DFT results

Calculations on Ca2Pd3Cu [R-3m, no. 166] with r²SCAN yield an electronic DOS in a window of about ±0.2 eV centered on the Fermi energy of 0.360 states/eV per atom, a ħω_p (directional average) of 4.292 eV, an in-plane Drude plasma frequency of 4.151 eV, an intraband plasma frequency ω_p (E ∥ c) of 4.561 eV, an orientationally averaged ρλ figure of merit of 17.03 10⁻¹⁶ Ω m² and an ab-plane ρ × λ of 18.05 10⁻¹⁶ Ω m².

Calculations on RhPt2Zn [C2/m, no. 12] with r²SCAN yield a lattice constant a of 5.519 Å, a b of 7.570 Å, a c-axis lattice parameter of 2.748 Å, a ρ_calc of 16.16 g cm⁻³, a mean nearest-neighbour distance of 2.713 Å and an average distance between Zn and its 12 nearest neighbours of 2.728 Å.

Calculations on Nb4Rh4Sn3Sb [P-43m, no. 215] (+1% (111) biaxial strain) with TM yield an electronic DOS in a window of about ±0.4 eV centered on the Fermi energy of 0.887 states/eV per atom.

With HSE, we obtain for ordered Mg0.5Cd0.25Zn0.25O [I-42m, no. 121] a ΔE_f of -1.97 eV per atom.

Calculations on BaLaZnIn3 [P3m1] with HSE yield a ΔE_f of -0.56 eV per atom.

With GGA-PBEsol, we obtain for Mn2AlB2 MAB phase (+2% (001) biaxial strain) a lowest ω_opt(Γ) (< 0 if imaginary) of 211.0 cm^-1.

Calculations on Fe4CoNi [P2/m, no. 10] with HSE12s yield a calculated band-gap energy of 0.00 eV.

With SevenNet-0 (machine-learned potential), we obtain for BaPbCl4 [P4/mmm, no. 123] a C44 of 5.37 GPa, a ν (Hill average) of 0.370, a speed of sound (longitudinal, polycrystalline) of 3.165 km/s, a shear sound speed (polycrystalline) of 1.440 km/s and a θ_D from elastic constants of 152.4 K.